GaAs, Sb incorporated on the Ga sublattice, uncharged by r2SCAN + T-matrix and Boltzmann transport (remark: this method missed its lab check; rough, as its electronic state depends on the k-points) → threshold defect concentration (lowering the lattice thermal conductivity at 300 K by 10%) 1.6e+18 cm⁻³, threshold defect concentration (lowering the lattice thermal conductivity at 300 K by 50%) 4.2e+19 cm⁻³
NaCl-type LuS by HSE (remark: not checked against measurements) → product ρλ of resistivity and mean free path (constant mean free path) 9.39 ×10⁻¹⁶ Ω m²
single oxygen vacancy with an added NH unit near the amorphous SiO₂/amorphous InGaZnO₄ heterointerface, a-InGaZnO₄ side of interface 1, d = 6.4 Å by HSE (remark: one site in one model; the passivant doesn't stay bonded at the defect; includes a wider rearrangement of the stack; an unsure charge correction; this method missed its lab check) → transition level above valence band of amorphous InGaZnO4 (+4/+3) 1.09 eV
isolated surface vacancy on fcc-Cu(210), bulk-truncated surface by GGA-PBEsol (remark: the same calculation in r2SCAN missed its lab check on pure metals' adatoms; this ideal face wouldn't be stable in equilibrium) → migration barrier (along [001]) 0.66 eV, migration barrier (across [001]) 0.76 eV
a-InGaZnO (In:Ga:Zn = 10:1:1), O atom (bonded to 3 In; 3.36 Å from the defect) at an O vacancy (charge +2; the missing O was bonded to 2 In and 1 Zn; nearest metals In at 2.1 Å, Zn at 2.2 Å, In at 2.6 Å, In at 3.3 Å and In at 3.4 Å) by LAK on r2SCAN geometries (remark: such values missed their lab check; a learned potential made the glass) → quadrupole coupling C_Q of ¹⁷O -3.37 MHz
HCl attack on a SiF₃-OSiH₃ cluster representing SiO₂ with Si–O bond rupture in aqueous medium, 1 M pre-complexed etchant, +3 explicit H2O, associative route by ωB97M-V/SMD//B3LYP-D4 (remark: this method missed its lab check) → Gibbs energy barrier at 25 °C (largest rise from the reactants or any minimum reached first) 75.0 kJ/mol, log10 of the Eyring rate per bond in s⁻¹ (25 °C, 1 mol/L of preassociated etchant) -0.3
hydrogenated amorphous silicon carbon nitride (SiCN:H) with 39 at.% H (model composition Si₃₆N₂₂C₂₈H₅₄), reaction Si-C + CH3OH → Si-OCH3 + H-C of one molecule with one Si-C bond, attack at the Si of one SiN2C2 unit, 1.92 Å bond picked for low saddle-point energy, leaving C attached to 1 H and 3 Si at 93°, 102° and 146° to this bond by r2SCAN on r2SCAN+rVV10 geometries (remark: barely checked against measurements; the glass is a bond-switching model; probably about 0.2 eV too low, to judge by coupled cluster on molecules) → transition-state energy (relative to the free gas and the empty glass) 0.68 eV, activation barrier (from the molecule's lowest state beside the bond) 0.96 eV
Si-terminated C54-TiSi₂(111) with subsurface interstitial S, axes a < b < c, 1.5 S atoms/nm², most stable site up to 2.15 Å deep by rev-vdW-DF2 (remark: this method missed its lab check on pure metals; the clean surface is partly reconstructed; a host atom moved far off its site; metastable, as a structure with a displaced host atom lies lower) → absorption energy (S taken from gaseous H2S minus H2, negative if exothermic) 1.64 eV, energy relative to S on the surface 3.05 eV
gaseous Ni(NMe2), name: (dimethylamido)nickel by B2GP-PLYP-D3(BJ)//ωB97X-D3(BJ) (remark: not checked against measurements; a ground state's spin is unsure; spin-contaminated; an electronic state is unsure) → anion vertical detachment energy 1.13 eV
LaF3(0001), reaction La(CH3COO)* + F* + CH3COOH(g) → La(CH3COO)2* + HF(g) at a top La atom (originally bonded to 9 F), 1.33 nm² cell by ωB97M-V//r2SCAN+rVV10 (remark: not checked against measurements) → reaction energy of the ligand's uptake -0.29 eV
gas-phase dissociative ionization e⁻ + RuMeF3 → RuF3⁺ + CH3 + 2 e⁻ by r2SCAN-D4//ωB97X-D3(BJ) (remark: not checked against measurements; a ground state's spin is unsure) → thermochemical threshold energy at 0 K 12.47 eV
TiO₂:Al (rutile, 2 Al_Ti + 1 V_O in 16 f.u.), lowest arrangement found, (100) film at 0% biaxial strain, space group Fmm2, the ideal rutile cell's axes by r2SCAN+rVV10 (remark: not checked against measurements; functionals give different space groups; undoped rutile TiO2 comes out much too soft; includes local shifts around the defects) → mean polar displacement of Ti along a 0.034 Å, mean polar displacement of Ti along b 0.034 Å, mean polar displacement of Ti along c 0.000 Å